Simulation summary

crystal & symmetry & system & functional & 1D u$_{rms}$(Li) at 298 K (r2SCAN) [Å] \\
\hline
Li2MgSi & P-43m & element: Li & r2SCAN, harmonic & 0.153 \\